First-principles data

HISS run on Ag2 Ga1 S3(010) surface (#9), slab thickness = 12.0 Å finished: work function Φ = 6.82 eV
HSEsol run on Al1 Cu11(101̄0) surface (#189), slab thickness = 3.8 Å finished: work function Φ = 4.43 eV
DFT-LDA run on Ag2 In3 Sn2(100) surface (#12), slab thickness = 8.3 Å finished: work function Φ = 4.30 eV
N12 run on Ag1 Cu2 La8(110) surface (#12), slab thickness = 5.0 Å finished: work function Φ = 2.41 eV